{"compound": "(010) orthorhombic Mg2NiRhSb2 surface", "space_group": "Ibam, No. 72", "system": "18.6 Å film", "method": "r²SCAN", "mean nearest-neighbor separation [angstrom]": 2.655, "slab thickness between the outermost nuclei [angstrom]": 15.72, "smallest interatomic separation [angstrom]": 2.596}
{"compound": "orthorhombic CoPTe", "space_group": "Pbca, No. 61", "method": "PBEsol", "shear modulus (VRH average) [GPa]": 98.74, "Young's modulus (Voigt–Reuss–Hill average) [GPa]": 238.5, "maximum zone-centre phonon frequency ω_max of the modelled cell [cm⁻¹]": 424.5, "Poisson's ratio νH in the Hill approximation": 0.208, "longitudinal sound velocity vl (polycrystalline) [km s⁻¹]": 6.022, "polycrystalline transverse sound velocity [km s⁻¹]": 3.658}
{"compound": "(100) tetragonal CuNiP2Sr surface", "space_group": "I-4m2, No. 119", "system": "10.0 Å film", "method": "r²SCAN", "density of states within about 0.2 eV of the Fermi energy [states/eV per atom]": 0.344}
{"compound": "rhombohedral Mg4NiRh3", "space_group": "R-3m, No. 166", "method": "r²SCAN", "length of lattice vector a [angstrom]": 4.343, "length of lattice vector c [angstrom]": 21.28}
{"compound": "PtNb2S6", "space_group": "C2/m", "system": "sheet, 1 layer", "method": "TM", "density of states within about 0.2 eV of the Fermi energy [states/eV per atom]": 0.142}
{"compound": "rhombohedral BiO6ScSr2", "space_group": "R-3, No. 148", "method": "r²SCAN", "remark": "doubtful", "harmonic mean of the directional hole effective masses [m_0]": 3.106}
{"compound": "In3Ti2SnO6", "space_group": "C2/m", "method": "PBEsol", "incompressibility [GPa]": 127}
{"compound": "orthorhombic HgMg2S3", "space_group": "Fdd2, No. 43", "system": "Ga-for-Hg substitution, 1 in 4", "method": "r²SCAN", "energy of substitution [eV]": 0.06}
{"compound": "AlC2Ta3 MAX phase", "system": "Li-for-Al substitution, 1 in 8", "method": "r2SCAN+SOC", "density of states within about 0.4 eV of the Fermi energy [states/eV per atom]": 0.271}
{"compound": "monoclinic B2C8CuN8", "space_group": "C2/m, No. 12", "system": "isolated sheet, 2 layers", "method": "SevenNet-0+D3(BJ) (machine-learned potential)", "energy of cleavage [J m-2]": 0.29}
{"compound": "orthorhombic NiPdZn10", "space_group": "Imm2, No. 44", "method": "HSE06", "computed VBM–CBM gap [eV]": 0.00}
{"compound": "SnSb4Se7", "space_group": "P21/m", "system": "In substituting for Sn, 1 in 4", "method": "r²SCAN", "remark": "doubtful: it includes the strain energy of another functional's geometry", "energy of substitution [eV]": 0.29}
{"compound": "Rb3KZn2Ge2", "space_group": "Pm", "system": "Cs substituting for Rb (site 3 of 3), 1 in 12", "method": "MACE-MPA-0 (machine-learned potential)", "energy of substitution [eV]": 0.02}
{"compound": "AgCrTe2", "space_group": "R-3m", "system": "(10-10) surface, 4.5 Å film", "method": "PBEsol", "workfunction [eV]": 4.55}
{"compound": "rhombohedral CGeSi8", "space_group": "R3m, No. 160", "system": "P-for-Si substitution (site 1 of 8), 1 in 32", "method": "PET-OMat-S (machine-learned potential)", "energy of substitution [eV]": -0.40}
{"compound": "Ta5NbN3", "space_group": "R3", "system": "Sb substituting for Ta (site 3 of 3), 1 in 20", "method": "HSE06", "energy of substitution [eV]": 3.59}
{"compound": "rhombohedral Fe7Ni", "space_group": "R-3m, No. 166", "system": "neutral missing Fe atom (site 2 of 4), 32-atom cell, Fe-rich", "method": "optPBE-vdW", "remark": "doubtful: it includes the strain energy of another functional's geometry", "E_form [eV]": 1.51}
{"compound": "(100) monoclinic Mo3Ti2 surface", "space_group": "C2/m, No. 12", "system": "19.0 Å film", "method": "PET-OMAD-S (machine-learned potential)", "specific surface energy [J m-2]": 2.27}
{"compound": "Hf3TiS4Se4", "space_group": "Cm", "system": "sheet, 1 layer", "method": "r2SCAN+rVV10", "CBM depth below vacuum [eV]": 5.47}
{"compound": "cubic InPdRhY", "space_group": "F-43m, No. 216", "system": "Ir-for-Rh substitution, 1 in 8", "method": "PBEsol", "energy of substitution [eV]": 0.37}
{"compound": "monoclinic CoCu3NiPt", "space_group": "Cm, No. 8", "method": "r²SCAN", "cell volume per atom [Å^3/atom]": 12.1}
{"compound": "La2AsSe", "space_group": "P4/mmm", "system": "P substituting for Se, 1 in 8", "method": "PBEsol", "energy of substitution [eV]": 0.85}
{"compound": "orthorhombic AlCu3In2Y3", "space_group": "Amm2, No. 38", "method": "r²SCAN", "cell volume per atom [Å^3/atom]": 20.3}
{"compound": "Ir3Sn4", "space_group": "R-3m", "system": "(10-11) surface, 10.7 Å film", "method": "HISS", "remark": "doubtful: it includes the strain energy of another functional's geometry", "specific surface energy [J m-2]": 1.24}
{"compound": "Sr3Al2Sn4", "space_group": "C2/m", "system": "Ga substituting for Al, 1 in 6", "method": "r²SCAN", "density of states within about 0.4 eV of the Fermi energy [states/eV per atom]": 0.176}
{"compound": "A15 PtV3", "space_group": "Pm-3n, No. 223", "system": "Mo-for-vanadium substitution, 1 in 24", "method": "r²SCAN", "density of states within about 0.4 eV of the Fermi energy [states/eV per atom]": 1.152}
{"compound": "triclinic TaW", "space_group": "P-1, No. 2", "method": "mBEEF", "density of states within about 0.4 eV of the Fermi energy [states/eV per atom]": 0.706}
{"compound": "tetragonal AuCa5Zn4", "space_group": "P4/mmm, No. 123", "system": "Sr-for-Ca substitution (site 2 of 3), 20% Sr", "method": "PBEsol", "density of states within about 0.4 eV of the Fermi energy [states/eV per atom]": 0.674}
{"compound": "trigonal F6GaNaSr", "space_group": "P312, No. 149", "system": "neutral missing F atom, 27-atom cell, from the pure elements", "method": "PBEsol", "E_form [eV]": 5.72}
{"compound": "monoclinic BiLi2Te4Y", "space_group": "P2/m, No. 10", "system": "Sn-for-Bi substitution, 1 in 4", "method": "r²SCAN", "length of lattice vector a [angstrom]": 7.519, "b [angstrom]": 4.361, "length of lattice vector c [angstrom]": 7.595, "average nearest-neighbor distance at the 6-coordinate dopant site [angstrom]": 3.086, "lattice volume change on a per-atom basis [%]": -0.888}
{"compound": "L12 Rh3V", "system": "Ag-for-Rh substitution, 1 in 24", "method": "HSE06", "energy of substitution [eV]": 1.98}
{"compound": "Al2Ga2Mn3", "system": "(100) slab, about 8 Å thick (on the ordered crystal's own axes), with Tl for the outermost Al", "method": "LDA", "density of states within about 0.2 eV of the Fermi energy [states/eV per atom]": 0.665, "spin polarization near the Fermi level [%]": -29.67, "maximum spin magnetic moment on a single atom [Bohr magnetons]": 3.496}